crystal & symmetry & case & theory & result \\
\hline
CsVF3 & R-3m & - & r2SCAN+U & formation energy from the elements -3.05 eV/atom \\
perovskite RbVF3 & - & - & r2SCAN+U & formation energy from the elements -3.07 eV/atom \\
full-Heusler Co2TiSn & - & (110) surface plane & PBEsol & surface formation energy 1.83 J m⁻² \\
Na2CaMn3Si6O18 & P1 & - & r2SCAN+U & ρ_calc 3.42 g/cm3; energy above the convex hull of competing phases 48 meV atom⁻¹ \\